Calculated properties

| crystal | symmetry | theory | remark | Ti2CrIr–Ti2VIr mixing energy (Fm-3m endmembers as reference) [meV atom⁻¹] |
|---|---|---|---|---|
| Ti8V3CrIr4 | Pm-3m, cubic | SOGGA11 | doubtful: it includes the strain energy of another functional's geometry | 0.912 |